Calculated properties

r2SCAN+rVV10+SOC run on IrRhZnSn intermetallic (F-43m), on the lattice of IrRhZnGa finished: density of states within about 0.2 eV of the Fermi level = 0.419 states/eV per atom, mean Fermi velocity = 4.370 10⁵ m/s
DFT (r2SCAN) run on Au2SnInSb (gold tin indium antimonide) (P3m1) finished: resistivity times mean free path, ρλ (along c) = 9.562 10⁻¹⁶ Ω m²
rVV10 run on Nb4ZrS9Te (P3m1) finished: lowest optical phonon at the zone centre (negative if imaginary) = 17.03 cm⁻¹
DFT (r2SCAN) run on Si5GeSn4 (I-4m2), at 4 GPa finished: lowest optical phonon at the zone centre (negative if imaginary) = 57.69 cm⁻¹
DFT (PBEsol) run on VRh7 (Fm-3m) finished: lowest optical phonon at the zone centre (negative if imaginary) = 101.8 cm⁻¹, electron-phonon coupling constant λ = 0.426, electrons' mean free path at 300 K = 6.343 nm
hybrid DFT (HSE06) run on V6Pd2CuAu intermetallic (Amm2), -1% uniaxial strain along [001] finished: density of states within about 0.2 eV of the Fermi level = 0.545 states/eV per atom, energy relative to the unstrained cell = 0.425 meV/atom, uniaxial stress, positive in tension = -0.990 GPa
DFT (LDA) run on Ge2HfO8Zr (I-4) finished: longitudinal speed of sound in a polycrystal = 7.141 km/s, transverse speed of sound in a polycrystal = 3.638 km/s, elastic Debye temperature = 561.9 K
DFT (r2SCAN) run on VMn2Al intermetallic (Fm-3m) (remark: doubtful) finished: density of states within about 0.2 eV of the Fermi level = 0.404 states/eV per atom, mean Fermi velocity = 4.438 10⁵ m/s, spin polarisation near the Fermi level = 16.59 %, largest spin moment on one atom = 3.346 μB; vs experiment: ordered moment = 1.5 μB (L21, for Mn, 298 K, neutron powder diffraction)
DSH run on CsLi2O4RbZn2 (C222) finished: calculated band gap = 5.74 eV
DFT (PBEsol) run on KSbTe2 (C2/c) (remark: doubtful) finished: static dielectric constant = 20.5
hybrid DFT (HSE06) run on NbFeP (niobium iron phosphide) (F-43m), on the lattice of NbFeAs finished: magnetic moment = 0.00 μB per atom
PET-OMat-S (machine-learned potential) run on LuTi2InC (lutetium titanium indium carbide) (P4/mmm), on the lattice of ScTi2InC (remark: without LO-TO splitting) finished: highest zone-center phonon = 680 cm⁻¹